Calculated properties

Task: estimate the r2SCAN-D4//ωB97X-D3(BJ) result for the dissociative attachment process e + GaClI → I + GaCl⁻ in the gas phase (remark: not checked against measurements).
Answer: thermodynamic threshold energy at 0 K 0.80 eV

Task: estimate the DD-RSH-CAM result for the W interstitial (W_i) in B-Ta2O5 (remark: a lower state may be missing; spin-orbit coupling matters here, and is left out; less sure for a partly filled d or f shell; this method missed its lab check).
Answer: (+/0) thermodynamic transition level above the valence band edge 4.50 eV and (+/0) thermodynamic transition level below the conduction band edge 1.15 eV

Task: estimate the r2SCAN+rVV10 result for Ga-doped monoclinic ZrO2 (P21/c) with Ga on 6.25% of cation sites and charge-compensating vacancies on 1.56% of O sites (epitaxially strained to the (001) plane of the polar phase at -3% biaxial strain, in its own lowest-energy orientation, single Zr30Ga2O63 SQS) (remark: not checked against measurements).
Answer: ε_r^S (static, mean) 18.7, static ε^S_33 in the film frame, long axis along the normal and twofold axis in the plane 16.2, tr(ε_∞)/3 4.86, ε_min^S (static, smallest principal value) 15.8, middle principal static relative permittivity at fixed strain 19.4 and maximum principal value of the clamped static dielectric tensor (constant strain) 20.9

Q: What does RPBE ΔSCF on r2SCAN+rVV10 geometries give for a C atom (in CO; bonded to O, and to 3 Cu of the surface) of reacted COS (split into CO (on Cu) and S (on Cu)) on clean Cu(111) (at a coverage of 1.14/nm²) (remark: its lab check passed, but had no case like this; other products may be lower)?
A: The C 1s binding energy (referenced to the Fermi level, calibrated to one measured line) is 285.57 eV.

Task: estimate the r2SCAN on PBEsol geometries result for randomly distributed Al vacancies in rhombohedral Al5Mo (R-3c) (6.2 defects per 100 lattice sites, i.e. 8% of the Al sublattice) (remark: many defects may have changed form on relaxing).
Answer: approximate relative contribution of aluminum to the PDOS at E_F 20 % and approximate relative contribution of molybdenum to the PDOS at E_F 80 %

Task: estimate the CCSD(T) with measured sublimation enthalpies and rev-vdW-DF2's formation energy of the solid result for the reaction TaBr5(g) + 9 SiH2I2(g) → TaSi2(s) + 9/2 SiI4(g) + 5/2 SiBr2(g) + 9 H2(g).
Answer: ΔH(298 K) of reaction 1.62 eV

Q: What does PBEsol on HSE06 geometries give for Al on Si's site next to interstitial O in diamond cubic Si (Fd-3m) (charge 0, spin 1/2, about Cs symmetry) (remark: this charge is never the stable one; probably depends on the cell's size; sensitive to the k-mesh)?
A: The total aluminum spin population is 0.07 electrons, the total oxygen spin population is 0.01 electrons and the total silicon spin population is 0.92 electrons.

Task: estimate the HSE06 on r2SCAN+rVV10 geometries result for a freestanding (-111)-oriented monoclinic Hf0.5Zr0.5O2 (P21/c) thin film with a thickness of 3 cation layers (alternating Hf and Zr planes, bare surfaces) (remark: not checked against measurements).
Answer: surface energy γ (mean of both faces) 1.1 J/m², E_rel (reference: bulk monoclinic P21/c) 495.7 meV per cation and vacuum-level difference ΔE_vac between the two sides (absolute value) 0.02 eV